{"formula": "amorphous InGaZnO4 of low density (5.24 g/cm³)", "case": "O atom (bonded to 1 In, 1 Ga and 2 Zn; 3.01 Å from the defect) at interstitial H (charge -1; as H on metal; nearest metals In at 1.9 Å, In at 2.1 Å, Ga at 3.1 Å, Ga at 3.1 Å and Zn at 3.4 Å)", "xc": "r²SCAN", "remark": "such values missed their lab check; a learned potential made the glass; usually not the lowest form at this charge", "¹⁷O quadrupolar coupling constant C_Q [MHz]": 2.06, "ηQ": 0.70}